Relaxed structures from a DFT study of the reaction C6H15O3Si* → C6H14O3Si + H* at a full inhibitor layer of trimethoxy(propyl)silane (bound by Si(nPr)(OMe)3 → SiC6H15O3* + ½ H2; 1.8 per nm²) on bare Pt(111)

They can include metastable forms and reference structures, such as a clean host or a free molecule. Learned potentials proposed many of the starting structures, and made any amorphous part.

A slab (C12H31O6Pt100Si2), relaxed in r2SCAN+rVV10 with the first 50 atoms held:
151
Lattice="13.878 0 0 -6.939 12.0187 0 0 0 30" pbc="T T F"
Pt 0 1.602 6
Pt 2.776 1.602 6
Pt 5.551 1.602 6
Pt 8.327 1.602 6
Pt 11.102 1.602 6
Pt -1.388 4.006 6
Pt 1.388 4.006 6
Pt 4.163 4.006 6
Pt 6.939 4.006 6
Pt 9.715 4.006 6
Pt -2.776 6.41 6
Pt 0 6.41 6
Pt 2.776 6.41 6
Pt 5.551 6.41 6
Pt 8.327 6.41 6
Pt -4.163 8.814 6
Pt -1.388 8.814 6
Pt 1.388 8.814 6
Pt 4.163 8.814 6
Pt 6.939 8.814 6
Pt -5.551 11.217 6
Pt -2.776 11.217 6
Pt 0 11.217 6
Pt 2.776 11.217 6
Pt 5.551 11.217 6
Pt 1.388 0.801 8.266
Pt 4.163 0.801 8.266
Pt 6.939 0.801 8.266
Pt 9.715 0.801 8.266
Pt 12.49 0.801 8.266
Pt 0 3.205 8.266
Pt 2.776 3.205 8.266
Pt 5.551 3.205 8.266
Pt 8.327 3.205 8.266
Pt 11.102 3.205 8.266
Pt -1.388 5.609 8.266
Pt 1.388 5.609 8.266
Pt 4.163 5.609 8.266
Pt 6.939 5.609 8.266
Pt 9.715 5.609 8.266
Pt -2.776 8.012 8.266
Pt 0 8.012 8.266
Pt 2.776 8.012 8.266
Pt 5.551 8.012 8.266
Pt 8.327 8.012 8.266
Pt -4.163 10.416 8.266
Pt -1.388 10.416 8.266
Pt 1.388 10.416 8.266
Pt 4.163 10.416 8.266
Pt 6.939 10.416 8.266
Pt 2.774 0.017 10.535
Pt 5.553 0.009 10.506
Pt -1.38 2.398 10.501
Pt 1.408 2.387 10.535
Pt 6.927 2.406 10.5
Pt 9.731 2.408 10.497
Pt -2.771 4.81 10.505
Pt 0.012 4.802 10.493
Pt 2.789 4.802 10.513
Pt 5.541 4.799 10.513
Pt 8.327 4.82 10.514
Pt -1.398 7.203 10.506
Pt 1.388 7.207 10.493
Pt 4.178 7.216 10.496
Pt 6.962 7.203 10.521
Pt 9.705 7.199 10.536
Pt -5.54 9.616 10.502
Pt -2.778 9.613 10.497
Pt -0.006 9.604 10.498
Pt 2.78 9.619 10.521
Pt 5.565 9.627 10.543
Pt 1.405 12.01 10.507
Pt 6.923 12.002 10.543
Pt 4.152 2.394 10.567
Pt 4.178 12.003 10.568
Pt 8.337 1.607 12.745
Pt 0.004 1.605 12.763
Pt 5.565 1.579 12.81
Pt 11.118 1.614 12.796
Pt -1.383 4.024 12.778
Pt 1.37 4.034 12.769
Pt 4.166 4.034 12.815
Pt 6.963 4.013 12.769
Pt 9.723 4.016 12.779
Pt -2.761 6.411 12.801
Pt -0.002 6.413 12.79
Pt 2.761 6.423 12.781
Pt 5.559 6.421 12.774
Pt -4.147 8.804 12.791
Pt -1.387 8.798 12.793
Pt 1.37 8.79 12.781
Pt 4.159 8.784 12.779
Pt 6.953 8.795 12.778
Pt -5.53 11.193 12.777
Pt -2.771 11.185 12.778
Pt -0.012 11.189 12.768
Pt 2.755 11.203 12.823
Pt 8.341 6.403 12.931
Pt 2.763 1.593 12.974
Pt 5.569 11.183 13.005
H 8.345 6.406 14.475
H 0.516 1.815 14.998
C 2.661 1.548 15.061
H 4.439 8.645 15.117
C 5.692 11.202 15.099
O 5.545 1.604 15.219
O 4.146 3.96 15.245
H 6.889 9.403 15.178
O 2.735 11.32 15.176
H 2.685 0.477 15.309
O 11.157 1.552 15.333
H 9.536 2.838 15.313
H 6.498 11.929 15.259
H 7.558 1.273 15.376
H 7.086 2.978 15.516
H 1.383 3.26 15.453
C 1.373 2.173 15.604
H 5.605 5.384 15.598
H 1.94 9.45 15.572
H 0.788 10.799 15.556
Si 4.164 2.387 15.715
H 3.921 5.938 15.707
Si 4.143 11.977 15.742
C 6.813 1.954 15.793
C 6.098 9.888 15.774
C 10.393 2.593 15.948
C 4.603 5.121 15.948
C 1.789 10.492 15.868
H 11.03 3.474 16.025
C 4.985 8.889 16.044
H 5.392 7.952 16.43
H 6.582 10.143 16.729
H 4.263 9.271 16.771
H 6.776 1.856 16.881
H 10.047 2.286 16.939
H 1.914 10.61 16.944
H 4.607 4.928 17.021
C 1.082 1.845 17.066
H 1.095 0.763 17.232
H 0.094 2.218 17.341
O 4.269 2.46 17.352
O 3.938 11.857 17.366
H 4.945 0.495 17.6
H 1.813 2.303 17.734
C 4.447 1.299 18.152
H 5.861 11.87 18.168
C 11.812 0.293 18.329
H 11.91 1.382 18.302
H 3.481 0.93 18.505
H 5.058 1.565 19.016
H 4.513 12.015 19.315

A molecule (C6H14O3Si), relaxed in r2SCAN+rVV10:
24
C6H14O3Si
Si 0.378 -0.063 0.153
C -2.642 0.562 -0.96
C -1.862 -0.595 -1.487
C -0.627 -0.949 -1.112
H -2.912 1.243 -1.773
H -3.586 0.22 -0.525
H -2.097 1.125 -0.204
H -2.374 -1.186 -2.247
H -0.189 -1.822 -1.591
C -0.796 -1.132 2.295
O -0.327 0.026 1.624
H -1.593 -1.623 1.728
H -1.19 -0.824 3.263
H 0.01 -1.855 2.458
C 2.839 -0.527 1.083
O 1.783 -0.902 0.21
H 3.22 0.468 0.836
H 2.509 -0.521 2.126
H 3.645 -1.252 0.971
C 1.185 1.931 -1.421
O 0.634 1.515 -0.182
H 1.31 3.013 -1.387
H 2.162 1.47 -1.602
H 0.522 1.677 -2.254
